First-principles data

tetragonal AlHg$_{2}$CuTe$_{4}$ in I$\bar{4}$, temperature: 900, bands: hse06, carriers: holes, doping: 19 / strained cells' levels (r2SCAN, without spin-orbit coupling) / holes' deformation potential 2.1 eV
rhombohedral Zr$_{2}$NaAsTe$_{2}$ in R$\bar{3}$m / r²SCAN / volume 25.3 Å³ per atom
rhombohedral Be$_{2}$Ni$_{7}$Dy$_{3}$ in R$\bar{3}$m / r²SCAN / resistivity at 300 K of a square wire 8 nm wide in r2SCAN, with any correction for spin-orbit coupling 25.1 μΩ cm / Drude lifetime of the electrons at 300 K in r2SCAN, with any correction for spin-orbit coupling 21.7 fs / phonon-limited resistivity at 77 K by Ziman's formula in r2SCAN, with any correction for spin-orbit coupling 3.53 μΩ cm / plasma energy in r2SCAN, with any correction for spin-orbit coupling 3.04 eV / rise of the phonon-limited resistivity with temperature at 300 K in r2SCAN, with any correction for spin-orbit coupling 0.380 % per K / ratio of the highest to the lowest resistivity by direction 2.50
CdGaSbS in Pmn21, temperature: 600, bands: hse06, carriers: holes, doping: 19 / strained cells' stresses (r2SCAN+rVV10) / longitudinal modulus, as AMSET was given it 90 GPa
orthorhombic InSc$_{2}$O in Cmcm / Boltzmann equation in r2SCAN (remark: without scattering by electrons; metallic, and in good metals electrons carry most of the heat; the lattice part leaves out scattering by electrons, so may be too high) / ratio of the best direction's lattice thermal conductivity to the worst's at 300 K by the Boltzmann equation in r2SCAN 2.94 / lattice thermal conductivity in its worst direction at 300 K by the Boltzmann equation in r2SCAN 4.73 W/(m K) / mean lattice thermal conductivity at 300 K by the Boltzmann equation in r2SCAN 10.46 W/(m K) / mean lattice thermal conductivity in r2SCAN at 300 K in grains of 20 nm 4.45 W/(m K)
trigonal Sn$_{4}$Zr$_{8}$CN$_{3}$ in P$\bar{3}$m1 / GGA-PBEsol / volume 17.1 Å³ per atom
monoclinic IrSnSe in P2$_{1}$/c / HSE06, with r2SCAN's spin-orbit correction / calculated band gap in the photodiode 0.91 eV
monoclinic V$_{3}$Mg$_{2}$O$_{8}$ in C2/m / Meep, on r2SCAN+U with the gap of HSE06 / wire-grid extinction ratio at 193 nm 26.1 dB / wire-grid transmittance at 193 nm 33 %